{"formula": "interstitial H in amorphous In-Ga-Zn oxide (In:Ga:Zn = 2:3:1)", "case": "174-atom sample no. 2", "xc": "hybrid DFT (HSE06)", "remark": "a learned potential made the glass; the activation energy is too high, to judge by measurements", "long-range migration barrier from the deepest site (charge +1) [eV]": 1.51}
{"formula": "V_O in amorphous In-Ga-O (In:Ga = 3:1 at. ratio)", "case": "sample #2, 180 atoms", "xc": "HSE06 (relaxed in HSE06)", "remark": "a learned potential made the glass; not checked against measurements", "long-range migration barrier from the deepest site (charge +2) [eV]": 1.76}